- cerium-doped c-SrTiO3 (Pm-3m) (Ce on 6.25% of Sr sites, 1.0×10²¹ Ce atoms per cm³), periodic array of neutral dopants, at the undoped r2SCAN lattice, no spin-orbit coupling: LAK on r2SCAN geometries (remark: not checked against measurements; forms that distort the whole host were lower; one dopant per cell can't show mixed charge states) number of free electrons per dopant 1